At the HSE06 level, Si_Hf point defect in a-HfO₂ sandwiched by Ru(0001) contacts (interface #1, 3.0 Å from the electrode's outermost atomic layer, first shell of 5 O and 3 Ru, 10.5×10¹³/cm²) (remark: one site in one model; includes another atom's leaving its site; run without spin) shows a number of electrons donated to the metal gate by the defect, Bader partitioning of -0.17 and a Bader partial charge of Si of 3.29 e.

According to PBEsol, interstitial N in a TiN(111)/m-HfO₂(001)/TiN(111) stack (1.4 Å from the terminating plane of the electrode at interface 1, density per area 6.3×10¹³ cm⁻²) (remark: one site in one model) has a number of electrons donated to the metal gate by the defect, Bader partitioning of -0.70 and a Bader partial charge of N of -1.75 e.

At the LAK level, an O vacancy in an m-HfO₂(010) stack contacted on both sides by Pt(111) electrodes (3-fold Hf-coordinated site in m-HfO₂, 4.5 Å from the electrode's outermost plane at interface 2, 9.4×10¹³ cm⁻²) (remark: one site in one model; run without spin) shows a number of electrons donated to the metal gate by the defect, Bader partitioning of 0.92.

According to HSE06, interstitial oxygen in a stack of amorphous SiO₂ sandwiched between TiN(001) electrodes with 1.7 more O atoms per nm² (2.0 Å from the terminating plane of the electrode at interface 1, density per area 8.6×10¹³ cm⁻²) (remark: one site in one model) has a number of electrons donated to the metal gate by the defect, Bader partitioning of -1.14 and a Bader partial charge of O of -1.30 e.

According to HSE06, an O vacancy in a TiN(001)/amorphous Al₂O₃/TiN(001) stack (interface #2, 2.0 Å from the electrode's outermost atomic layer, first shell of 2 Al and 1 Ti, 8.6×10¹³/cm²) (remark: one site in one model) has a number of electrons donated to the metal gate by the defect, Bader partitioning of 0.43.

At the r2SCAN level, single missing O atom in a stack of amorphous Al₂O₃ between two TaN(001) electrodes with 4.8 further O atoms per nm² (interface #1, 4.1 Å from the electrode's outermost atomic layer, in amorphous Al₂O₃, CN = 3 (Al), 8.0×10¹³/cm²) (remark: one site in one model) shows a number of electrons donated to the metal gate by the defect, Bader partitioning of 0.01 and a shortest distance across the vacancy, Al-Al of 3.03 Å.

According to r2SCAN, interstitial H in a heterostructure of amorphous ZrO₂ between TiN(001) electrodes carrying 5.2 extra O per square nanometre (2.0 Å from the terminating plane of the electrode at interface 1, density per area 8.6×10¹³ cm⁻²) (remark: one site in one model) has a number of electrons donated to the metal gate by the defect, Bader partitioning of 0.35, a minimum bond length at the H atom (H–O bond) of 0.980 Å and a Bader partial charge of H of 0.59 e.

According to PBEsol, Mo on Al's site in a stack of amorphous Al2O3 between Mo(110) electrodes (distance 2.3 Å to the electrode's outermost atomic plane, interface 1, bonds to 4 O, 8.9×10¹³ cm⁻²) (remark: one site in one model; the defect moves or rebonds away from this site; includes another atom's leaving its site) has a number of electrons donated to the metal gate by the defect, Bader partitioning of 0.15 and a Bader partial charge of Mo of 1.52 e.

At the HSE06 level, substitutional Ti at the Si site in an amorphous SiO₂ stack between Ru(0001) electrodes with 1.1 extra O/nm² (distance 2.6 Å to the electrode's outermost atomic plane, interface 1, bonds to 4 O, 10.5×10¹³ cm⁻²) (remark: one site in one model; run without spin) shows a number of electrons donated to the metal gate by the defect, Bader partitioning of 0.01 and a Bader partial charge of Ti of 2.31 e.

At the LAK level, Cl on O's site in a stack of amorphous HfO2 and amorphous SiO2 between TiN(001) electrodes with 1.7 more O per nm² (2.4 Å from the electrode's outer plane at interface 1 (with the amorphous HfO2), at a site bonded to 2 Hf + 1 Ti, 8.6×10¹³ per cm²) (remark: one site in one model) shows a number of electrons donated to the metal gate by the defect, Bader partitioning of 0.52 and a Bader partial charge of Cl of -0.71 e.

At the PBEsol level, interstitial O in a stack of amorphous Ta₂O₅ sandwiched between TiN(001) electrodes (1.9 Å from the terminating plane of the electrode at interface 1, density per area 8.6×10¹³ cm⁻²) (remark: one site in one model; the defect moves or rebonds away from this site) shows a number of electrons donated to the metal gate by the defect, Bader partitioning of -0.64 and a Bader partial charge of O of -1.19 e.

According to LAK, an O vacancy in a stack of orthorhombic Hf0.5Zr0.5O2 between TiN(111) electrodes (host: orthorhombic Hf₀.₅Zr₀.₅O₂, site coordination: 2 Hf + 1 Zr, distance from electrode surface plane: 4.4 Å at interface 1, density: 6.3×10¹³ cm⁻²) (remark: one site in one model) has a number of electrons donated to the metal gate by the defect, Bader partitioning of 0.02.